With PET-OMat-S (machine-learned potential), we obtain for Au3In4Sn2 (P-3m1) a volume per atom of 25.2 A^3/atom.
With r²SCAN+D3(BJ), we obtain for Ca2P (R-3m) a cell parameter a of 4.197 angstrom, a cell length c of 20.21 angstrom, a mass density of 1.796 g/cc, an average nearest-neighbour interatomic distance of 2.824 angstrom, a d_min(P–first shell) of 2.824 angstrom and a largest P–ligand distance in the first coordination shell of 2.824 angstrom.